Relaxed structures from a DFT study of interstitial C near the interface of amorphous HfO2 on amorphous In3GaZn2O8

They can include metastable forms and reference structures, such as a clean host or a free molecule. Learned potentials proposed many of the starting structures, and made any amorphous part.

A periodic cell (CGa20Hf80In60O320Zn40, charge +4), relaxed in HSE06:
521
Lattice="11 11 0 -11 11 0 0 0 26.6804" pbc="T T T"
In 1.608 9.297 0.202
O 4.278 5.749 0.265
In -9.272 9.344 0.294
O 4.288 16.782 0.35
O 4.999 11.032 0.521
Zn -3.905 14.173 0.508
O -5.955 11.008 0.564
O -3.944 16.439 0.611
O -7.596 8.27 0.737
O 3.389 8.299 0.664
Ga 0.797 15.085 0.727
Ga 0.788 4.137 0.772
In -1.33 12.745 0.772
In -1.451 1.908 0.944
O -0.499 5.469 0.939
O -0.465 16.474 0.923
O 0.328 7.869 1.109
Zn 5.021 12.897 1.093
O 0.381 18.845 1.173
Zn -6.157 12.807 1.305
O -3.999 5.31 1.43
Zn -4.147 7.36 1.43
O 7.49 9.736 1.446
O -3.492 9.788 1.46
O -2.2 7.388 1.553
Zn 6.919 7.834 1.632
O -2.207 18.381 1.554
In -1.427 9.436 1.775
O -2.369 14.347 1.766
In -1.369 20.507 1.775
In -6.215 9.476 1.948
O 0.598 10.294 1.856
In 1.843 11.983 1.916
O 0.663 21.248 1.896
O 0.531 2.691 1.96
O 1.918 5.105 2
In 4.64 9.57 1.95
O 0.464 13.633 1.951
O 1.865 16.023 2.028
In 3.642 6.458 2.081
In -9.259 12.001 2.137
In 3.599 17.513 2.13
In -2.215 16.348 2.227
In -2.131 5.32 2.349
Zn 7.166 11.431 2.329
Ga 0.696 6.524 2.375
O 3.499 13.161 2.435
Zn 5.925 15.133 2.442
Ga 0.647 17.431 2.424
Zn -3.887 11.343 2.495
O 9.212 11.492 2.488
O 6.363 13.27 2.546
O -1.818 11.656 2.556
O -7.553 13.128 2.602
O -4.628 13.248 2.559
O 5.286 7.668 2.708
O -1.906 3.255 2.756
O -5.668 7.607 2.77
O -7.957 10.381 2.927
O 3.005 10.464 2.932
O 2.106 7.435 3.193
Zn 2.942 3.85 3.322
Zn 3.061 14.832 3.303
O 2.027 18.307 3.304
O 4.526 5.031 3.549
O 5.703 10.657 3.514
Zn -2.782 13.36 3.522
O 4.595 16.04 3.452
O -5.34 10.598 3.605
O -0.711 17.024 3.644
O -0.515 6.009 3.656
In 1.437 9.29 3.683
Zn -5.041 14.761 3.693
In 1.499 20.221 3.72
O -3.589 16.277 3.836
O -0.806 9.139 3.86
Zn 4.185 11.864 3.86
O -0.731 20.191 3.873
In -0.046 3.433 4
Zn -6.888 11.718 3.959
Zn 7.725 13.468 3.98
In 0.2 14.254 4.011
O -3.119 5.638 4.25
O 0.686 1.301 4.267
O 0.69 12.202 4.327
In 9.922 11.203 4.53
In 5.668 6.648 4.615
O 7.324 8.093 4.59
In -1.116 11.125 4.576
In -5.25 6.58 4.673
In -1.799 7.398 4.68
In -1.7 18.529 4.695
O 1.797 3.991 4.831
O -1.674 14.371 4.757
O 1.886 15.025 4.811
O -3.751 8.101 4.873
O -3.087 11.663 4.878
O 7.956 11.667 4.918
In 6.629 9.901 5.275
In -4.411 9.912 5.389
O 3.47 12.293 5.536
O -1.231 3.661 5.638
O 3.777 6.959 5.648
O -7.533 12.325 5.599
O -4.258 14.177 5.567
Ga -3.051 15.636 5.613
O 1.796 9.383 5.735
O 7.054 14.087 5.702
O 3.815 17.918 5.683
O -9.178 9.28 5.757
Ga -2.939 4.656 5.866
In 2.568 5.309 6.232
O 4.74 9.689 6.289
In 1.543 11.945 6.288
In -9.49 12.162 6.272
In 2.652 16.275 6.295
O -4.49 16.772 6.276
O -4.702 5.513 6.36
O -6.289 9.704 6.394
O -1.113 7.907 6.55
Ga -7.679 8.465 6.547
Ga 3.301 8.515 6.503
O -0.406 10.997 6.541
O 10.647 11.066 6.516
O -1.134 18.988 6.582
In -3.446 12.494 6.811
Ga 4.286 11.381 6.938
Zn 5.514 14.575 6.919
Zn 0.291 9.133 7.019
Ga -6.773 11.381 7.023
In 7.616 12.394 6.961
Zn -5.581 14.52 6.991
O -1.883 16.235 6.953
Zn 0.311 20.2 7.005
O 7.428 10.306 7.155
O -3.558 10.426 7.217
O 5.577 12.556 7.416
O 3.897 4.463 7.528
O -2.192 5.298 7.453
O 0.99 5.512 7.489
O -5.452 12.562 7.455
O 3.847 15.242 7.547
O 1.037 16.468 7.514
In -0.442 3.965 7.668
In -0.354 14.942 7.82
Ga -1.845 17.897 7.849
O 0.851 2.267 7.936
Ga -1.856 7.026 7.947
O 2.755 11.226 7.927
O 0.841 13.202 7.885
O -1.945 13.371 7.89
O -1.92 2.296 8.05
O -8.324 11.267 7.957
Zn -4.776 17.09 8.122
Zn -4.643 6.042 8.186
O 2.74 8.119 8.208
O 2.781 19.094 8.266
In -0.817 11.562 8.548
In 10.292 11.585 8.581
O -3.47 7.552 8.722
O -3.427 18.437 8.687
O -4.656 15.136 8.773
O 6.338 15.079 8.822
O 0.429 9.778 8.874
O 0.447 20.764 8.877
Zn 1.453 6.708 8.989
In 7.052 9.585 9.048
Zn 1.457 17.715 9.019
In -3.99 9.637 9.074
O -0.63 17.933 9.241
O -0.596 7.019 9.297
Zn 5.44 12.3 9.439
Zn -8.886 12.917 9.391
Zn 2.119 12.908 9.358
O 5.066 10.361 9.536
Zn -5.549 12.322 9.488
In 4.292 4.483 9.617
In -8.436 9.763 9.558
In 2.57 9.753 9.553
O -5.978 10.403 9.563
In 4.321 15.441 9.598
O 9.017 10.036 9.719
O -2.004 10.05 9.742
O -3.67 12.325 9.721
O 7.311 12.273 9.705
In -2.975 3.355 9.755
O -0.967 4.227 9.793
O -5.722 6.4 9.848
O 5.233 6.445 9.821
In -3.02 14.362 9.771
O -1.038 15.226 9.779
O 3.983 13.423 9.886
O -7.014 13.462 9.874
Ga -0.54 19.78 10.249
O 2.631 5.67 10.269
Ga -0.525 8.802 10.268
O 2.663 16.656 10.262
O -0.583 1.186 10.533
O -0.614 12.23 10.478
O 1.325 8.066 10.722
O 2.294 11.439 10.736
O 1.247 19.011 10.705
Ga -1.205 5.895 10.788
O -8.693 11.439 10.773
Ga -1.222 16.911 10.789
In -3.996 7.041 11.007
In 6.982 7.023 10.971
O -4.39 9.048 11.14
O 6.665 9.038 11.131
O 1.651 2.959 11.206
O -2.989 5.259 11.173
In 3.748 7.188 11.17
In 8.499 11.575 11.245
O 1.628 13.969 11.153
O -3.007 16.255 11.171
In 3.8 18.158 11.155
O -1.845 7.66 11.326
In -2.492 11.592 11.263
O -1.84 18.66 11.303
O -7.461 9.125 11.508
O 3.587 9.164 11.517
Ga -5.862 10.108 11.538
Ga 5.192 10.113 11.506
In -0.394 3.02 11.586
In -0.399 14.024 11.613
O -2.482 2.696 11.776
Zn 0.724 11.382 11.81
O -2.487 13.709 11.795
Zn -10.264 11.37 11.864
In -7.452 12.911 11.933
In 3.567 12.892 11.915
O 4.05 4.081 12.076
In 2.019 4.786 12.123
O -0.228 9.692 12.084
O 4.052 15.06 12.089
In 2.033 15.772 12.104
O -0.216 20.681 12.101
O -0.131 5.228 12.179
O -5.585 11.876 12.192
O 5.438 11.86 12.197
O -0.14 16.211 12.151
O 5.399 6.749 12.539
O -5.588 6.743 12.569
In 1.296 8.332 12.805
In 1.306 19.313 12.785
Zn -2.944 4.201 12.912
Zn -2.953 15.214 12.922
O -2.984 10.68 13.004
O 8.048 10.686 13.017
In -1.901 8.796 13.085
O -0.16 12.507 13.147
In -1.894 19.787 13.078
O -0.156 1.522 13.177
O 2.598 6.611 13.171
O 2.606 17.602 13.167
Ga 4.967 5.1 13.265
Ga 4.99 16.075 13.266
O -8.353 12.02 13.608
O 2.645 12.014 13.568
O 5.218 9.845 13.668
O -5.822 9.851 13.652
O -4.613 15.11 13.798
O 6.397 15.067 13.796
O -0.312 18.47 13.848
O -0.316 7.497 13.868
O 1.24 14.937 13.939
O 1.248 3.959 13.975
Zn 5.879 8.042 13.984
Zn -5.137 8.053 14.022
O -3.28 7.742 14.102
O -3.266 18.718 14.094
Hf -4.648 11.404 14.194
Hf 6.384 11.391 14.216
Zn 3.398 10.367 14.329
O -1.806 4.613 14.426
Hf -0.033 5.591 14.39
Zn -7.63 10.361 14.373
O -1.806 15.604 14.425
Hf -0.027 16.572 14.371
Hf 1.204 2.056 14.692
O 2.235 8.771 14.669
Zn -1.195 11.757 14.698
Zn 9.806 11.762 14.723
Hf 1.22 13.029 14.683
O 2.215 19.77 14.678
O 4.315 5.302 15
O 4.337 16.3 15.001
O -5.781 12.94 15.081
O 5.234 12.908 15.098
Hf 3.164 17.989 15.322
Hf 3.147 7 15.354
O -10.469 11 15.433
O 0.519 10.984 15.38
O 8.105 11.414 15.405
O -2.917 11.453 15.353
Zn -2.716 6.721 15.57
O -0.538 13.462 15.647
Zn -2.707 17.719 15.584
O -0.545 2.469 15.68
O -6.119 8.011 15.71
O 4.911 7.968 15.685
O 1.487 5.944 15.842
Hf -5.166 14.912 15.762
Hf 5.845 14.875 15.769
O 1.496 16.944 15.815
O 5.883 10.743 16.194
O -5.139 10.764 16.176
O -8.514 13.376 16.248
O 2.477 13.39 16.233
O -0.997 5.957 16.276
O 3.143 10.718 16.289
O -0.987 16.941 16.261
Hf -1.755 3.883 16.447
O -4.002 5.414 16.383
O -7.834 10.676 16.366
O -3.505 13.815 16.36
O 7.502 13.781 16.393
Hf -1.736 14.858 16.439
O -4.043 16.449 16.414
Hf -9.635 9.745 16.68
Hf 1.377 9.755 16.653
Hf -6.657 12.241 16.809
Hf 4.373 12.201 16.844
O -3.381 7.937 17.07
O 7.668 7.935 17.08
Hf 5.842 8.918 17.215
O 2.545 7.835 17.309
O -0.176 8.292 17.328
Hf -5.174 8.972 17.276
Hf -3.193 11.921 17.273
Hf 7.82 11.901 17.335
O 4.685 14.393 17.346
O 2.523 18.822 17.307
O -6.312 14.433 17.363
O -0.177 19.282 17.38
O 0.131 4.122 17.622
O -1.499 10.689 17.622
O 0.168 15.127 17.6
Hf 0.628 17.386 17.629
Hf 0.639 6.423 17.663
O 9.537 10.675 17.69
Hf 1.988 3.305 17.928
Hf 2.051 14.313 17.918
O -2.373 4.633 18.246
O -1.738 13.084 18.212
O -2.346 15.648 18.239
O -1.749 2.049 18.3
Hf -3.922 6.019 18.346
Hf -1.935 8.814 18.296
O -5.061 12.293 18.269
O 5.967 12.263 18.328
O -5.715 7.335 18.395
O 5.324 7.352 18.445
Hf -3.919 17 18.376
Hf -1.928 19.812 18.358
O 7.257 10.021 18.528
O -3.743 10.07 18.492
O -9.622 10.607 18.529
O 1.319 10.678 18.456
O 4.522 9.867 18.559
O 2.196 5.168 18.737
O -7.622 12.885 18.688
O 3.386 12.879 18.674
O 2.201 16.213 18.705
O -6.383 9.798 18.789
O 0.899 2.105 19.107
O 0.911 13.124 19.105
Hf -7.485 8.059 19.201
Hf -0.518 11.548 19.219
Hf -0.46 0.542 19.267
Hf 3.573 8.132 19.311
Hf -5.801 13.967 19.402
Hf 5.257 13.998 19.442
Hf -0.912 14.678 19.419
O 5.994 15.815 19.359
Hf -0.96 3.659 19.452
O -0.325 5.872 19.518
O -2.656 7.203 19.483
O -4.888 15.716 19.457
O -0.302 16.882 19.521
O -2.627 18.164 19.477
O 1.481 7.703 19.724
O 1.474 18.733 19.764
O -0.87 9.427 19.89
Hf 5.934 10.713 20.045
O -0.952 20.476 20.044
Hf -4.793 10.97 20.137
Hf -8.379 11.594 20.098
Hf 2.523 11.638 20.054
O -4.194 13.225 20.436
O 6.834 13.463 20.52
Hf 1.508 5.777 20.631
Hf 1.546 16.785 20.632
O 3.656 17.63 20.642
O 3.62 6.636 20.692
O 2.748 9.672 20.728
O 4.54 12.042 20.723
O -1.133 12.974 20.66
O -1.104 1.888 20.752
O -2.257 4.504 20.772
O -8.04 9.608 20.797
O -6.442 12.074 20.773
O -2.217 15.501 20.802
O 0.507 3.978 21.023
O 5.172 9.075 20.997
O -3.049 10.848 21.034
O -10.224 11.14 21.021
O 0.653 11.168 20.976
O 0.545 14.998 21
Hf -1.721 6.374 21.142
O 4.289 14.707 21.144
Hf -1.656 17.373 21.112
Hf 0.687 9.058 21.181
O -6.657 14.707 21.171
Hf 0.796 20.066 21.229
O 7.417 10.759 21.341
O -5.189 9.615 21.695
O 2.323 12.905 21.672
O -8.658 12.96 21.667
Hf -3.607 14.471 21.827
O 0.106 6.97 21.886
O 0.126 18 21.898
Hf 0.356 13.126 22.001
Hf 7.453 14.531 22
O -2.953 18.729 21.961
Hf 0.389 2.159 22.078
O -3.016 7.625 22.089
Hf 4.36 5.491 22.193
Hf 4.376 16.519 22.218
O -4.598 16.245 22.316
O -4.617 5.24 22.41
O 2.257 5.584 22.528
Hf -3.076 9.578 22.52
O 2.257 16.666 22.538
Hf 3.929 9.134 22.572
Hf 8.295 9.633 22.601
Hf 4.148 13.168 22.624
Hf -6.974 9.233 22.682
O -0.925 9.376 22.712
Hf -6.89 13.198 22.685
O 1.984 8.531 22.814
O -0.711 20.437 22.819
O 2.006 19.576 22.875
O -2.163 5.414 23.093
O 4.165 11.019 23.1
O -4.831 13.341 23.139
O -2.188 13.725 23.143
O -7.006 11.166 23.216
O -2.165 16.569 23.157
O -2.164 2.671 23.297
O -6.22 7.374 23.291
O 6.163 13.381 23.262
O 4.985 7.285 23.366
Hf -3.825 17.756 23.507
O 4.016 15.069 23.637
O 0.553 11.67 23.654
O 0.405 14.243 23.739
O -6.809 15.144 23.72
O 0.659 0.71 23.762
O 0.396 3.265 23.824
Hf -3.772 6.632 23.804
Hf 1.334 6.851 23.802
Hf 1.339 17.903 23.812
O -2.483 10.947 24.12
O 7.343 8.718 24.186
O 8.639 10.967 24.241
O -3.824 8.661 24.308
Hf -1.288 15.174 24.437
Hf -1.315 4.25 24.543
Hf -0.594 10.22 24.525
Hf -3.49 12.717 24.534
O 3.183 12.821 24.526
Hf 7.512 12.75 24.665
O -7.766 13.025 24.664
Hf -0.464 21.302 24.696
O 3.758 9.196 24.828
O -0.077 5.927 24.931
O -7.176 9.269 24.876
O -4.92 11.249 24.907
O 6.114 11.21 24.918
O -0.195 16.998 24.902
O -5.266 5.839 25.043
O 2.85 6.35 24.968
O 2.775 17.339 25.065
O 0.525 8.524 25.185
Hf 4.11 11.128 25.236
Hf 1.161 12.896 25.188
Hf 1.135 1.961 25.312
Hf -6.907 11.223 25.319
O -4.836 16.841 25.271
O 0.605 19.547 25.305
O -2.956 14.512 25.411
O -2.96 3.516 25.534
O -2.616 6.262 25.491
Hf -6.531 7.413 25.607
Hf 3.831 15.355 25.606
O -2.783 17.388 25.631
Hf 3.882 4.19 25.679
Hf 4.424 7.44 25.653
Hf 7.3 9.94 26.02
Hf -3.781 9.931 26.06
O -0.19 11.572 26.087
O -0.359 14.171 26.122
C -3.859 16.867 26.123
O -0.193 0.624 26.214
O -0.425 3.179 26.229
O -1.764 9.201 26.151
O -1.699 20.171 26.204
O 2.132 3.559 26.345
Zn -4.255 4.705 26.303
Hf -1.024 7.162 26.329
O 2.162 14.485 26.303
O 5.248 14.195 26.392
Hf -0.868 18.222 26.404
O 6.056 8.344 26.527
O 2.344 11.311 26.488
O -8.643 11.379 26.539
O -3.132 12.084 26.533
O -5.747 13.994 26.506
O 7.913 11.974 26.615
O -5.022 8.368 26.667
